DFT results

vacancy-ordered double perovskite Rb2SeBr6 (space group Fm-3m)
functional: HSEsol
calculated minimum direct energy gap: 2.793 eV
directionally averaged hole effective mass (harmonic mean): 1.536 m0

Hg2SeS (space group P-4m2, tetragonal)
functional: SCAN+rVV10
enthalpy of formation: -0.18 eV atom⁻¹

Sr2Au2PAs (space group P-6m2), +2.4% uniaxial strain along [11-20], other dimensions held
functional: PBEsol+D3
strain energy Es: 6.263 meV atom⁻¹
σ (uniaxial, tension positive): 3.578 GPa

CSi5 (space group R32)
functional: LDA
remark: doubtful: it includes the strain energy of another functional's geometry
enthalpy of formation: 0.24 eV atom⁻¹